Computed values

langasite-type CNGS was studied in r2SCAN meta-GGA, where its electron occupation of the 3p subshell per silicon atom equals 0.9, its mean energy of the filled silicon 3p states measured from the valence band edge equals -3.50 eV, its electron occupation of the 2p subshell per oxygen atom equals 5.1 and its mean energy of the filled oxygen 2p states measured from the valence band edge equals -1.95 eV.
TlCaIn₂Br₅ in Cmc2₁ was studied in r2SCAN+rVV10, where its electron occupation of the 4p subshell per bromine atom equals 5.5 and its mean energy of the filled bromine 4p states measured from the valence band edge equals -2.49 eV.
Within r2SCAN+rVV10, C₂₄H₁₂B₂N₄O₄ in P-1 is found to have an electron occupation of the 2p subshell per oxygen atom of 4.6, a mean energy of the filled oxygen 2p states measured from the valence band edge of -5.17 eV, an electron occupation of the 2p subshell per nitrogen atom of 3.5 and a mean energy of the filled nitrogen 2p states measured from the valence band edge of -3.67 eV.
Within r2SCAN meta-GGA, Dy₂Co₃Ga₉ in Cmcm is found to have an electron occupation of the 5d subshell per dysprosium atom of 2.4, a centroid of the occupied Dy 5d PDOS (E_F = 0) of -2.80 eV, an electron occupation of the 3d subshell per cobalt atom of 8.0, a centroid of the occupied Co 3d PDOS (E_F = 0) of -1.45 eV, an electron occupation of the 4s subshell per gallium atom of 1.0 and a centroid of the occupied Ga 4s PDOS (E_F = 0) of -6.65 eV.
Within r2SCAN+rVV10, C6H6Cl5NZr in P21/c is found to have an electron occupation of the 2p subshell per carbon atom of 2.8, a mean energy of the filled carbon 2p states measured from the valence band edge of -4.55 eV, an electron occupation of the 3p subshell per chlorine atom of 5.3 and a mean energy of the filled chlorine 3p states measured from the valence band edge of -2.86 eV.
Within r2SCAN meta-GGA, Ba₂Ga₃Si in P-6m2 is found to have an electron occupation of the 5p subshell per barium atom of 6.0, a centroid of the occupied Ba 5p PDOS (E_F = 0) of -13.76 eV, an electron occupation of the 4s subshell per gallium atom of 1.2, a centroid of the occupied Ga 4s PDOS (E_F = 0) of -6.54 eV, an electron occupation of the 4p subshell per gallium atom of 2.6 and a centroid of the occupied Ga 4p PDOS (E_F = 0) of -2.40 eV.
Within r2SCAN meta-GGA, Ti4TaRh3 in P4/mmm is found to have an electron occupation of the 3d subshell per titanium atom of 2.8, a centroid of the occupied Ti 3d PDOS (E_F = 0) of -2.39 eV, an electron occupation of the 5d subshell per tantalum atom of 4.1, a centroid of the occupied Ta 5d PDOS (E_F = 0) of -1.84 eV, an electron occupation of the 4d subshell per rhodium atom of 8.3 and a centroid of the occupied Rh 4d PDOS (E_F = 0) of -3.58 eV.
Ca₃CuGa₃Sn₂ in P-62m was studied in r2SCAN meta-GGA, where its electron occupation of the 3d subshell per copper atom equals 9.7, its centroid of the occupied Cu 3d PDOS (E_F = 0) equals -3.15 eV, its electron occupation of the 4s subshell per gallium atom equals 1.3, its centroid of the occupied Ga 4s PDOS (E_F = 0) equals -6.08 eV, its electron occupation of the 4p subshell per gallium atom equals 2.5 and its centroid of the occupied Ga 4p PDOS (E_F = 0) equals -2.90 eV.
Within r2SCAN meta-GGA, NiBe (nickel beryllide) in Pm-3m is found to have an electron occupation of the 3d subshell per nickel atom of 8.8 and a centroid of the occupied Ni 3d PDOS (E_F = 0) of -2.69 eV.
Within r2SCAN+rVV10, C₂₆H₃₂N₄NiO₄P₂S₄ in P-1 is found to have an electron occupation of the 2p subshell per carbon atom of 2.8, a mean energy of the filled carbon 2p states measured from the valence band edge of -5.85 eV, an electron occupation of the 3p subshell per phosphorus atom of 1.7, a mean energy of the filled phosphorus 3p states measured from the valence band edge of -5.76 eV, an electron occupation of the 2p subshell per oxygen atom of 4.3 and a mean energy of the filled oxygen 2p states measured from the valence band edge of -5.50 eV.
Within r2SCAN meta-GGA, Ni₁₅PtZn₄ in P4/mmm is found to have an electron occupation of the 3d subshell per nickel atom of 8.9, a centroid of the occupied Ni 3d PDOS (E_F = 0) of -1.95 eV, an electron occupation of the 5d subshell per platinum atom of 9.0, a centroid of the occupied Pt 5d PDOS (E_F = 0) of -4.27 eV, an electron occupation of the 3d subshell per zinc atom of 10 and a centroid of the occupied Zn 3d PDOS (E_F = 0) of -7.31 eV.
Zr₄CoGe in P4/mcc was studied in r2SCAN meta-GGA, where its electron occupation of the 4p subshell per germanium atom equals 3.0 and its centroid of the occupied Ge 4p PDOS (E_F = 0) equals -2.84 eV.